crystal; space group; functional; volume [Å³ per atom]
HfRuGe; P-6m2; MACE-MPA-0 (machine-learned potential); 16.7
Rh3Ir; P6_3/mmc, hexagonal; MACE-MPA-0 (machine-learned potential); 14.1
Zr2TaVN2; P4mm, tetragonal; r²SCAN; 13.6
Hf6FeSe2; P-62m, hexagonal; r²SCAN+rVV10; 18.4